Calculated properties

With GGA-PBEsol, we obtain for cubic PtHfSi (F4̄3m, No. 216) a hole effective mass m_h* harmonically averaged over directions of 0.437 m₀, a modulus of rigidity (Hill average) of 71.39 GPa, a VRH-averaged elastic modulus E of 188.8 GPa, an elastic constant C11 of 248.4 GPa and an elastic constant C12 of 141.5 GPa. With GGA-PBE, we obtain for tetragonal ordered InCl₀.₅Br₀.₅ (P4/mmm, No. 123) a hole effective mass m_h* harmonically averaged over directions of 0.272 m₀. Calculations on 4H-ZnS (P6₃mc, No. 186) ((0001) biaxial strain, ε = +1.5%) with r²SCAN yield a hole effective mass m_h* harmonically averaged over directions of 0.454 m₀, an elastic strain energy of 4.255 meV per atom and an average in-plane stress (σ_xx + σ_yy)/2 (tensile > 0) of 2.412 GPa. Experiment gives unstrained ZnS (phase not stated) a hole mass of 0.58 m_e (300 K, zincblende and wurtzite not distinguished). Calculations on Pb2ZrTiO6 (Amm2) with GGA-PBE yield a hole effective mass m_h* harmonically averaged over directions of 0.608 m₀. Calculations on monoclinic HfO2 (P21/c) (+0.8% uniaxial strain along [010]) with r²SCAN yield a hole effective mass m_h* harmonically averaged over directions of 2.576 m₀. With GLLB-SC, we obtain for monoclinic ordered GeS₀.₂Te₀.₈ (Cm, No. 8) ((001) biaxial strain, ε = -1.2%) a hole effective mass m_h* harmonically averaged over directions of 0.275 m₀. Calculations on tetragonal Sn₅CdO₆ (P4mm, No. 99) with DFT-LDA (remark: doubtful: the gap is so narrow that the bands may be inverted) yield a hole effective mass m_h* harmonically averaged over directions of 1.439 m₀. Calculations on a two-dimensional structure of ordered SnS₀.₅Se₁.₅ with GGA-PBE yield a hole effective mass m_h* harmonically averaged over directions of 0.418 m₀.